DFT results

| compound | case | functional | remark | C_Q(⁷¹Ga) [MHz] |
|---|---|---|---|---|
| InGaZnO4 (amorphous, low density, 4.75 g/cm³) | Ga atom (bonded to 4 O; 3.12 Å from the defect) at an O vacancy holding one H (charge -1; as H on metal; the missing O was bonded to 2 In and 1 Ga; nearest metals Ga at 1.9 Å, In at 2.0 Å, In at 2.2 Å, Zn at 3.3 Å and Zn at 3.4 Å) | HSE06 on r2SCAN geometries | such values missed their lab check; a learned potential made the glass; the structure isn't a minimum in HSE06; metals trap two of the electrons, and in HSE06 such forms are almost never as stable as charge +1 | -13.1 |